Computed values

Q: What does r2SCAN+rVV10 give for the reaction HfCl4 → HfCl3* + Cl* (dissociative adsorption) on clean wurtzite ZnO(10-10) surface (surface supercell of 1.34 nm²)?
A: The Bader charge on the reacting Zn atom in the transition state is 1.26 e, the Bader charge on the reacting O atom in the transition state is -1.28 e, the Bader charge on the reacting Hf atom in the transition state is 2.53 e and the Bader charge on the reacting Cl atom in the transition state is -0.65 e.